First-principles data

At the r2SCAN meta-GGA level, the (110) TiTaC2 surface in P4/mmm shows a work function of 3.8 eV.
According to r2SCAN meta-GGA, Li3V5O8 in R-3m has a largest atomic moment of 1.80 μB, a magnetisation of 0.13 T and a lead of parallel spins over the best other order of -205 meV per magnetic atom.
According to r2SCAN meta-GGA, CuScSeS in C2/m has a volume of 20 Å³ per atom.
At the HSE06 hybrid DFT level, YBi3O6 in R-3 shows a calculated band gap of 3.5 eV.
According to DD-RSH-CAM with spin-orbit coupling, KGeON in Pca21 has a calculated band gap of 6.0 eV.
According to r2SCAN meta-GGA, La2Pt8B in Amm2 has a net moment of 0.0 μB per atom.
According to PBEsol+DMFT at 600 K, Ba3Fe2O6 in I4/mmm has a magnetic ions' share of the states at the poorer edge of that gap of 48 %.
According to r²SCAN+rVV10, FeNbTe3 in P21/m has a largest atomic moment of 2.85 μB, a magnetisation of 0.00 T and a lead of parallel spins over the best other order of -82 meV per magnetic atom.